## Co13Ga3 in Amm2, no. 38
r2SCAN results
ρλ product along the least favorable axis: 17.7 ×10⁻¹⁶ Ω m²
transport spin polarization P_t: 79 %

## Mg16GaAl12 in Cm
r2SCAN results
ρλ product along the least favorable axis: 21.2 ×10⁻¹⁶ Ω m²

## CaPd4SnP2 in P4/mmm
r2SCAN results
ρλ product along the least favorable axis: 20.5 ×10⁻¹⁶ Ω m²

## MoFe2Ge3 in Pmc21, no. 26
r2SCAN results
ρλ product along the least favorable axis: 45.2 ×10⁻¹⁶ Ω m²
transport spin polarization P_t: 57 %

## Mg2AgAl in Cmcm, no. 63
r2SCAN results
ρλ product along the least favorable axis: 20.4 ×10⁻¹⁶ Ω m²

## Ag2BrF2 in Immm, no. 71
r2SCAN results
ρλ product along the least favorable axis: 245 ×10⁻¹⁶ Ω m²

## Y2Ru2Sn in C2/c, no. 15
r2SCAN results
ρλ product along the least favorable axis: 65.3 ×10⁻¹⁶ Ω m²

## Zr2GaN in P63/mmc, no. 194
r2SCAN results
ρλ product along the least favorable axis: 19.9 ×10⁻¹⁶ Ω m²

## LaCu5In7 in Imm2
r2SCAN results
ρλ product along the least favorable axis: 20.1 ×10⁻¹⁶ Ω m²

## La2Rh4ZnAs3 in P-4m2, no. 115
r2SCAN results
ρλ product along the least favorable axis: 57.1 ×10⁻¹⁶ Ω m²

## Hf3Co2Si3 in Cmcm
r2SCAN results
ρλ product along the least favorable axis: 34.0 ×10⁻¹⁶ Ω m²
transport spin polarization P_t: 16 %

## InIr2Te3 in P-3m1, no. 164
r2SCAN+rVV10 results
ρλ product along the least favorable axis: 29.1 ×10⁻¹⁶ Ω m²

## TaPd2Pt5 in I4/mmm, no. 139
r2SCAN results
ρλ product along the least favorable axis: 21.6 ×10⁻¹⁶ Ω m²

## Hf2ZrNi2 in P4/mbm, no. 127
r2SCAN results
ρλ product along the least favorable axis: 23.5 ×10⁻¹⁶ Ω m²

## Mg6Ga10Al in P-31m, no. 162
r2SCAN results
ρλ product along the least favorable axis: 10.8 ×10⁻¹⁶ Ω m²

## Zr4Co3In16 in P4/mmm
r2SCAN results
ρλ product along the least favorable axis: 34.7 ×10⁻¹⁶ Ω m²

## LaMgGa2 in Pnma, no. 62
r2SCAN results
ρλ product along the least favorable axis: 37.0 ×10⁻¹⁶ Ω m²

## MgMnInS4 in Imma, no. 74
r2SCAN results
ρλ product along the least favorable axis: 99.1 ×10⁻¹⁶ Ω m²
transport spin polarization P_t: 100 %

## Ca2Pd6As3 in P-62m
r2SCAN results
ρλ product along the least favorable axis: 39.0 ×10⁻¹⁶ Ω m²

## SrAm3V4O16 in P-4m2, no. 115
r2SCAN results
ρλ product along the least favorable axis: 188 ×10⁻¹⁶ Ω m²
transport spin polarization P_t: 43 %

## AuAsSe in Cm, no. 8
r2SCAN+rVV10 results
ρλ product along the least favorable axis: 106 ×10⁻¹⁶ Ω m²

## YbRhAl in Pnma, no. 62
r2SCAN results
ρλ product along the least favorable axis: 21.1 ×10⁻¹⁶ Ω m²

## IrCu5 in C2/m, no. 12
r2SCAN results
ρλ product along the least favorable axis: 11.6 ×10⁻¹⁶ Ω m²
transport spin polarization P_t: 8 %

## Hf2ZrNiPd3As4 in Pm
r2SCAN results
ρλ product along the least favorable axis: 204 ×10⁻¹⁶ Ω m²